First-principles data

evGW0@r2SCAN gives C<sub>6</sub>H<sub>9</sub>NO<sub>4</sub>S (space group P2<sub>1</sub>/c) a calculated VBM–CBM gap of 6.50 eV.

HSEsol gives Mn<sub>8</sub>Ge (space group I4/mmm) (+0.8% biaxial strain in the (001) plane) a calculated VBM–CBM gap of 0.00 eV.

LAK predicts that Ti<sub>2</sub>PSb (space group P6<sub>3</sub>/mmc) (-2% uniaxial strain along [11-20]) has a cell volume per atom of 18.3 Å³ per atom.

DFT (PBEsol) predicts that Hf<sub>3</sub>V<sub>2</sub>C<sub>3</sub>N<sub>2</sub> (space group I4/mmm) has a formation enthalpy of -1.10 eV/atom.

hybrid DFT (HSE06) gives cubic Pb2ScNbO6 (space group Fm-3m) a cell volume per atom of 13.4 Å³ per atom.

DFT (r2SCAN) gives Nb<sub>3</sub>MoRu<sub>2</sub> (space group P4/mmm) (-0.75% uniaxial strain along [001]) a power reflection coefficient at 589 nm of 64.31 %, a refractive index at 589 nm of 4.439, an extinction coefficient at 589 nm of 4.490, a refractive index at 193 nm of 1.003 and an extinction coefficient at 193 nm of 3.146.

PBE+U predicts that Eu2AgGa7 (space group P-4m2) has a cell volume per atom of 21.4 Å³ per atom.

SevenNet-0 (machine-learned potential) predicts that La2AuCdSi2 (space group P-6m2) has a cell volume per atom of 24.6 Å³ per atom.

AM05 gives Mo<sub>2</sub>S<sub>3</sub> (space group P2<sub>1</sub>/m) (+2.25% biaxial strain in the (001) plane) (remark: doubtful: the average over energy may be far from the value at the Fermi level itself, and can even change the other way) an electronic density of states near the Fermi level (within about 0.2 eV) of 0.433 states/eV per atom.

hybrid DFT (HSE06) gives NaTlZn<sub>2</sub>P<sub>2</sub> (space group P-3m1) a cell volume per atom of 22.3 Å³ per atom.

HSE12s gives C<sub>7</sub>H<sub>6</sub>N<sub>4</sub>S<sub>3</sub> (space group P-1) a calculated VBM–CBM gap of 2.74 eV.

DFT (PBEsol) predicts that Mg<sub>3</sub>PbH<sub>2</sub> (space group Cmcm) has a Debye characteristic temperature from elastic data of 276.0 K.

DFT (r2SCAN) predicts that TiV<sub>3</sub>C<sub>3</sub> (space group R3m) (+3% biaxial strain in the (0001) plane, other dimensions held) has an electronic density of states near the Fermi level (within about 0.2 eV) of 0.683 states/eV per atom, an energy difference ΔE with respect to the unstrained lattice of 28.59 meV atom⁻¹ and a ⟨σ<sub>∥</sub>⟩ (tension positive) of 14.24 GPa.

r2SCAN+D3(BJ) predicts that C<sub>8</sub>H<sub>12</sub>N<sub>4</sub> (space group P-1) has a lowest zone-center optical phonon frequency (negative if imaginary) of 65.70 cm^-1.

MACE-MPA-0 (machine-learned potential) gives ScSbRu2O6 (space group C2/m) a formation enthalpy of -1.27 eV/atom.

DFT (PBEsol) predicts that KRhF6 (space group R-3) (-2% biaxial strain in the (10-10) plane) has a net magnetization of 0.25 Bohr magnetons per atom.

Experiment gives TiRh (phase not stated) a band gap of 0 eV (a metal, no gap). HSE12s predicts that tetragonal TiRh has a calculated VBM–CBM gap of 0.00 eV.

MACE-MPA-0 (machine-learned potential) gives Ni<sub>9</sub>AuSn<sub>2</sub> (space group P4/mmm) a VRH shear modulus G of 76.11 GPa, an isotropic Young's modulus in the Voigt–Reuss–Hill (VRH) scheme of 198.4 GPa, a second-order elastic constant C<sub>11</sub> of 239.3 GPa, a second-order elastic constant C<sub>12</sub> of 135.6 GPa, a second-order elastic constant C<sub>13</sub> of 134.8 GPa and a second-order elastic constant C<sub>33</sub> of 228.0 GPa.

r2SCAN+SOC gives Ta<sub>2</sub>AlC MAX phase (space group P6<sub>3</sub>/mmc) (at 5 GPa) an electronic density of states near the Fermi level (within about 0.2 eV) of 0.317 states/eV per atom.

DFT (PBEsol) predicts that Fe<sub>3</sub>Co<sub>4</sub>Ni<sub>5</sub> (space group Pmm2) (+1.5% biaxial strain in the (001) plane, other dimensions held) has an electronic density of states near the Fermi level (within about 0.4 eV) of 0.923 states/eV per atom, a near-E<sub>F</sub> spin polarization of -46.80 %, a largest local magnetic moment (spin contribution) of 2.725 μ_B, an energy difference ΔE with respect to the unstrained lattice of 6.801 meV atom⁻¹ and a ⟨σ<sub>∥</sub>⟩ (tension positive) of 6.913 GPa.

GW (G₀W₀@HSE06) gives CO<sub>2</sub> (space group Pbcn) (at 6 GPa) a calculated VBM–CBM gap of 10.88 eV.

AM05 predicts that LuNiSi<sub>2</sub> (space group Cmcm) has a calculated VBM–CBM gap of 0.00 eV.

mBEEF predicts that Ta4Os (space group I4/m) has an electronic density of states near the Fermi level (within about 0.2 eV) of 0.565 states/eV per atom.

rVV10 gives C<sub>4</sub>H<sub>6</sub>O<sub>2</sub>Te<sub>2</sub> (space group P-1) a lowest zone-center optical phonon frequency (negative if imaginary) of 38.49 cm^-1.